DFT results

compound & symmetry & theory & remark & highest optical phonon frequency at Γ [cm⁻¹] \\
\hline
Cs$_2$PNO$_6$ & Pm & SevenNet-0 (machine-learned potential) & without LO-TO splitting & 1321 \\
SnCdZn$_4$O$_6$ & Cm & SevenNet-l3i5 (machine-learned potential) & without LO-TO splitting & 493 \\